Calculated properties

| compound | space group | theory | shear modulus [GPa] | Young's modulus [GPa] | Poisson ratio | density [g/cm³] | hydrostatic bulk modulus [GPa] | universal anisotropy index |
|---|---|---|---|---|---|---|---|---|
| La₂MoO₅ | I4/m | r2SCAN+U | 58.5 | 153 | 0.31 | 6.18 | 136 | 0.35 |
| K₃Gd(BH₄)₆ | P2₁/c | DFT (r2SCAN) | 7.0 | 17.9 | 0.28 | 1.69 | 13.6 | 0.43 |